First-principles data

A substitutional Zn impurity at the In site paired with an interstitial F atom (Zn_{In}–F_{i}) in cubic In2O3 (charge -1, spin 1/2, on the In site with 6 O at a mean 2.18 Å, about C1 symmetry, nucleus: In with 6 O at 2.15 to 2.24 Å, 4.51 Å from the atom with the most spin) was studied in r2SCAN on HSE06 geometries, where its e²Qq/h of ¹¹⁵In equals -107 MHz and its Voronoi spin population of the atom equals 0.001 electrons.